{"formula": "Cu2HgSiSe4", "sg": "Pmn21", "case": "neutral Si vacancy, Si-rich", "xc": "r²SCAN", "remark": "ends as Cu on Si's site beside a vacancy of Cu", "defect formation energy [eV]": 1.5}
{"formula": "Ag3SnP7", "sg": "P21/m, #11", "case": "neutral vacant Sn site (VSn), Sn-rich", "xc": "r²SCAN", "defect formation energy [eV]": 2.6}
{"formula": "19H-carborundum", "case": "neutral vacant C site (VC), site 1a at 0 0 0.93, C-rich", "xc": "r²SCAN", "defect formation energy [eV]": 4.9}
{"formula": "Co3Si", "sg": "P63/mmc, #194", "case": "neutral vacant Si site (VSi), Si-rich", "xc": "r²SCAN", "remark": "ends as Co on Si's site, 4.3 Å from a vacancy of Co", "defect formation energy [eV]": 1.8}
{"formula": "Zn2Ge3O8", "sg": "P4332, #212", "case": "neutral vacant Ge site (VGe), Ge-rich", "xc": "r²SCAN", "defect formation energy [eV]": 9.5}
{"formula": "YZnSn", "sg": "P63/mmc, #194", "case": "neutral vacant Sn site (VSn), Sn-rich", "xc": "r²SCAN", "remark": "ends as Zn on Sn's site, 4.5 Å from a vacancy of Zn", "defect formation energy [eV]": 1.8}